Calculated properties

Sr8Sn6SiGe [Fmm2] by BEEF-vdW (remark: doubtful: it includes the strain energy of another functional's geometry) -> mixing energy relative to Sr$_{4}$Sn$_{3}$Si and Sr$_{4}$Sn$_{3}$Ge in the Pmm2 structure -0.080 meV/atom